Crystal  System  Functional  Remark  Result
HOPO2OH + H⁺ + 2e⁻ channel in the electron ionization of gas-phase H3PO4  parent molecule: phosphoric acid  B2GP-PLYP-D3(BJ)//ωB97X-D3(BJ)  not checked against measurements  thermodynamic threshold (T = 0 K) 18.35 eV
otherwise H-covered Ge(001)-2×1, with its top layer of Si  band of the bend of SiH bonded to Cl and two Ge (the higher in wavenumber of 2 such; one mode per cell) at the reacting site before the step Cl* + H* → HCl(g) (with both atoms from the first of two neighbouring top atoms that aren't dimerised (SiH-Cl and SiH-H); each site atom also has an outer H), simulation cell of 2.6 nm²  r2SCAN+rVV10  not checked against measurements; this method's intensities are noisy on Si and Ge, and weak ones by twofold or more  IR intensity per cell with the field normal to the surface 20 km/mol